Simulation summary

1. InAlP2 (P-4m2), Mg on Al's site, in the growth that favours it most: r2SCAN with HSE06 band edges formation energy with Fermi level in mid gap 0.24 eV
2. In₇Sr₁₁ (Fm-3m), isolated Al solute atom: DFT-r2SCAN (remark: it replaces In; with a chemical potential of -0.97 eV for the replaced atom) heat of solution from its element -0.37 eV
3. magnesium bismuthate (P4₂/mnm): DFT-r2SCAN volume 12.7 Å³ per atom
4. AlSe₅Sr₂Tb (Cmc2₁), Li substituting for Sr (Li(Sr)), site 4a: 0 0.12 0: r2SCAN+rVV10 with HSE06 band edges (remark: 4f levels left out) transition level above valence band (0/-1) 0.48 eV, transition level below conduction band (0/-1) 1.98 eV